orthorhombic NiAu4Cu3 (space group Pmmm), neutral vacancy on the Ni sublattice, 32-atom cell, μi = μi(pure element); r²SCAN; E_form 0.1 eV
monoclinic HfZrS3Te (space group P2/m), Nb at the Hf position (4-fold site), 1 in every 4 substituted; GGA-PBEsol (remark: doubtful: it includes the strain energy of another functional's geometry); substitution energy E_sub 1.8 eV